Pb2CdSnTe4 in P4mm, (110)-oriented surface, t_film = 9.5 Å by PBEsol → surface energy 0.24 J/m²